DFT results

* gaseous 2-dimethylaminoethanol (Hdmae), C atom (bonded to 2 H, O and C), isolated molecule: r²SCAN+rVV10 shortest C–H bond 1.09 Å, d_max(C–H) 1.10 Å, bond distance R(C–O) 1.41 Å, internuclear distance of the carbon-carbon bond 1.52 Å
* bare monoclinic ZrO2(-111), C atom (bonded to 3 H and N; one of 4 alike) of intact adsorbed SiMe2(NMe2)2, coverage 0.75 per nm²: r²SCAN+rVV10 shortest C–H bond 1.09 Å, d_max(C–H) 1.10 Å, bond distance R(C–N) 1.49 Å, perpendicular height above the outermost heavy atom of the adsorbate-free substrate 2.4 Å
* bare β-Si3N4(0001), C atom (in C3H8Si; bonded to 2 H and Si, and to Si of the surface) of reacted SiMe3Cl (split into C3H8Si (on N and Si), H (on N) and Cl (on Si)), coverage 0.67 per nm²: r²SCAN+rVV10 (remark: the surface is metastable, as it has a lower form; other products may be lower) shortest C–H bond 1.09 Å, d_max(C–H) 1.10 Å, bond distance R(C–Si) 1.86 Å, distance from adsorbate C to the bonded surface Si atom 1.86 Å, perpendicular height above the outermost heavy atom of the adsorbate-free substrate 1.4 Å
* bare W(110) slab, C atom (in C6H17N3Si; bonded to 3 H and N; C-N 1.45 Å) of reacted SiH(NMe2)3 (split into C6H18N3Si (on W) and H (on W)), coverage 0.88 per nm²: r²SCAN+rVV10 (remark: other products may be lower) shortest C–H bond 1.09 Å, d_max(C–H) 1.10 Å, perpendicular height above the outermost heavy atom of the adsorbate-free substrate 3.8 Å
* bare Ru(0001) slab, C atom (in C6H18N3Sn; bonded to 3 H and N; one of 6 alike) of reacted Sn(NMe2)4 (split into C6H18N3Sn (on Ru) and C2H6N (on Ru)), coverage 0.99 per nm²: r²SCAN+rVV10 (remark: other products may be lower) shortest C–H bond 1.09 Å, d_max(C–H) 1.11 Å, bond distance R(C–N) 1.46 Å, perpendicular height above the outermost heavy atom of the adsorbate-free substrate 2.9 Å
* gaseous tetrakis(dimethylamido)titanium (Ti(NMe2)4), C atom (bonded to 3 H and N; one of 8 alike), isolated molecule: r²SCAN+rVV10 shortest C–H bond 1.09 Å, d_max(C–H) 1.10 Å, bond distance R(C–N) 1.44 Å
* amorphous SiO₂ after drying, with 1.4 free OH/nm² and exposed, strained Si centers, C atom (in C6H10; bonded to 2 H and 2 C; one of 2 alike) of reacted 3-hexyne (inserted into a surface Si-O bond), coverage 0.69 per nm²: r²SCAN+rVV10 (remark: one small patch, and a learned potential made the glass; the surface is metastable, as it has a lower form; other products may be lower) shortest C–H bond 1.08 Å, d_max(C–H) 1.09 Å, shortest C–C bond 1.50 Å, C-C bond length (max) 1.53 Å, perpendicular height above the outermost heavy atom of the adsorbate-free substrate 0.5 Å
* pristine NiAl(110), C atom (bonded to 3 H and Al; one of 2 alike) of intact adsorbed AlHMe2, coverage 1.08 per nm²: r²SCAN+rVV10 (remark: partly dissociated, with a bond stretched by over 18%) shortest C–H bond 1.09 Å, d_max(C–H) 1.10 Å, bond distance R(C–Al) 1.98 Å, perpendicular height above the outermost heavy atom of the adsorbate-free substrate 3.1 Å